DFT results

TaNiSi (P-62m) by PBEsol+DMFT → largest persistent d-electron local moment in the paramagnet 0.054 μ_B, maximum equal-time d-shell moment 1.017 μ_B
WRh3 (P6_3/mmc), point defect Nb_{Rh}, 1/18 substitution by LDA (remark: doubtful: it includes the strain energy of another functional's geometry) → substitution energy 0.5 eV
FeCo2 (C2/m), (0 0 1) surface, 11.9-Å-thick slab by HSE06 → magnetization M 2.3 μ_B/atom
CmPt2 (Fd-3m), neutral point defect Pt_{Cm}, 24-atom supercell, Cm-rich conditions by r²SCAN → E_f 3.4 eV
Ba2CuGe2O7 (P-421m), (100) surface, 12.7 Å film by SOGGA → magnetization M 0.1 μ_B/atom
Hf2Zr3C2N3 (R3m), point defect P_{C} (next to 3 Hf and 3 Zr), 1/8 substitution by HSE06 → substitution energy 1.3 eV
Ge8SnSe7 (P1), dopants far apart by rVV10 (remark: doubtful) → E_int of the pair (< 0 for attraction) -0.146 eV
NbTe2 (P6_3/mmc) by rev-vdW-DF2 → mean density of states in a window of roughly ±0.4 eV centred on EF 0.669 states/eV per atom
GaBNP (C2/m), sheet, 3 layers thick by LDA → EA 4.4 eV
Cd4HgS3Te2 (Cm), (010) surface, 6.5 Å film by HSE06 → EA 3.7 eV
ScAsO3 (R3m) by r²SCAN → electron effective mass 1.16 m0
In3Ga4P6As (Cm), neutral point defect As_{Ga} (site 4 of 4), 28-atom host supercell, chemical potentials taken from the elemental phases by PBEsol → E_f 2.3 eV
Zr5Ge2Sb (Fmmm), neutral point defect Zr_{i}, 32-atom host supercell, chemical potentials taken from the elemental phases by LDA (remark: doubtful: it includes the strain energy of another functional's geometry) → E_f 3.0 eV
Fe6Ge2P (P-62m), (10-10) surface, 5.5-Å-thick slab by PBEsol+DMFT → largest persistent d-electron local moment in the paramagnet 2.320 μ_B, maximum equal-time d-shell moment 2.597 μ_B
ZrNi5B2 (Immm) by PET-OMat-S (machine-learned potential) (remark: without LO-TO splitting) → highest optical phonon frequency at Γ 534 cm^-1
MgCu3Zn2 (P6_3/mmc) by HSE06 → mean density of states in a window of roughly ±0.4 eV centred on EF 0.202 states/eV per atom